First-principles data

Crystal; Symmetry; System; Functional; Remark; Result
PbZn4S3Te2; I4/mmm, #139; -; MS-PBEl; -; density of states within about 0.2 eV of the Fermi energy 0.224 states/eV per atom
In2AlN2Sb; P-3m1, #164; -; r²SCAN; -; "ρ_calc 7.189 g/cm^3; mean nearest-neighbour distance 2.365 Å; lattice constant a 3.149 Å; c-axis length 10.93 Å; N-site bond length averaged over the 6 nearest neighbours 2.232 Å"
ordered CaSi0.25Ge0.75; Cm, #8; -; SevenNet-l3i5 (machine-learned potential); -; V/N 24.8 Å³/atom
Eu2H3Cl; P-3m1, #164; -; LDA; -; total magnetic moment per atom 2.33 μB/atom
Pb3HfTi2O9; P4/mmm, #123; at 1.5 GPa; r²SCAN; -; V/N 12.7 Å³/atom
In2Sn5; R-3m, #166; -; WC; doubtful: it includes the strain energy of another functional's geometry; ΔH_f 0.00 eV atom⁻¹
SnC; P63mc, #186; -1.6% uniaxial strain along [11-20]; GGA-PBEsol; -; V/N 15.7 Å³/atom
ZnAt2; P63mc, #186; -; r²SCAN+rVV10; -; effective mass of electrons 0.33 m0